Calculated properties

Q: What does OFR2 give for Sc5GeTe4 in I4/m?
A: The electronic DOS in a window of about ±0.2 eV centered on the Fermi energy is 0.641 states/eV per atom.

Task: estimate the r2SCAN result for the Sc-Hf-Ir-Co compound ScHfIrCo in F-43m (-2% biaxial strain in the (110) plane).
Answer: electronic DOS in a window of about ±0.2 eV centered on the Fermi energy 0.311 states/eV per atom, average electron speed at the Fermi level 5.005 10⁵ m/s, electron spin polarization in an energy window around EF 68.20 % and maximum spin magnetic moment on a single atom 1.411 μB

Task: estimate the r2SCAN result for ordered PuAs0.75P0.25 in Pm-3m.
Answer: electronic DOS in a window of about ±0.2 eV centered on the Fermi energy 1.420 states/eV per atom, electron spin polarization in an energy window around EF 97.65 % and maximum spin magnetic moment on a single atom 5.028 μB

Task: estimate the WC result for CuO in R3m (+0.8% biaxial strain in the (0001) plane).
Answer: electronic DOS in a window of about ±0.2 eV centered on the Fermi energy 1.192 states/eV per atom